Calculated properties

HSE06 run on rhombohedral CoMnF6 in R-3 (remark: not the ground state) finished: electron effective mass m* = 2.16 m_e
r²SCAN run on trigonal RhSrNaF6 in P312 (remark: doubtful) finished: electron effective mass m* = 4.78 m_e
r2SCAN+rVV10 run on triclinic C12H12Br12 in P-1 (remark: doubtful) finished: electron effective mass m* = 1.84 m_e
PBEsol run on monoclinic Ga2SeS in P2/m (remark: doubtful) finished: electron effective mass m* = 0.37 m_e
TASK run on tetragonal GaAuS2 in P4_2/m finished: electron effective mass m* = 1.17 m_e
r2SCAN+D3(BJ) run on rhombohedral F in R-3m, at a pressure of 8 GPa (remark: doubtful: two programs disagree under rVV10) finished: electron effective mass m* = 1.14 m_e
HSE06 run on tetragonal Al5As4Sb in I-4, uniaxial strain ∥ [001]: +2.25% finished: electron effective mass m* = 0.32 m_e
rVV10 run on monoclinic C6H7N3O3 in P2_1/c, (001) in-plane biaxial strain of -0.8% (remark: doubtful) finished: electron effective mass m* = 3.84 m_e